Calculated properties

Compound & Space group & System & Method & Result \\
\hline
CrGeAsO$_6$ & P4$_2$nm, tetragonal & - & r2SCAN+U & crystal density 5.78 g/cc; energy relative to competing phases 10 meV/atom \\
TcRu & Pmma, orthorhombic & spin-orbit: if heavy & r2SCAN with the coupling to phonons & r2SCAN electronic specific heat coefficient γ, including any spin-orbit correction 7.04 mJ/(mol K²) \\